Computed values

- Ga2Al3Sb4P in Cm: N12 energy relative to the composition-weighted average of Ga2Al3Sb5 and Ga2Al3P5 in their Cm forms 37.39 meV atom⁻¹
- Ga2Al3SbP4 in No. 8: PBEsol+D3(BJ) (remark: doubtful: it includes the strain energy of another functional's geometry) energy relative to the composition-weighted average of Ga2Al3Sb5 and Ga2Al3P5 in their Cm forms 15.09 meV atom⁻¹